- W/Ag(110) (single adatom): transition-state theory on PBEsol with r2SCAN+rVV10's prefactor (remark: the same calculation in r2SCAN+rVV10 missed its lab check on barriers; the adatom is metastable, as it's lower once it enters or rearranges the surface; the prefactor is assumed, and may be tenfold off) rate per path of the adatom exchange mechanism with a surface-layer atom at 25 °C 5.8e+10 s⁻¹
- adsorbed Al(CH₃)₂Cl splitting into adsorbed Al(CH₃)Cl and adsorbed CH₃ on the Al-terminated (110) facet of Al₃Ti, precovered with 3.6 CH₃CH(CH₃)O nm⁻², slab area 1.4 × 10⁻¹⁴ cm² per cell: r2SCAN+rVV10//rev-vdW-DF2 (remark: the same calculation in rev-vdW-DF2 missed its lab check on clean surfaces' barriers; the layer rearranges into a higher form than its reference, and a lower one may exist; an adsorbed state may be short-lived; no saddle, and the path may rise further) peak energy of the proposed reaction pathway with respect to the adsorbed reactant 0.33 eV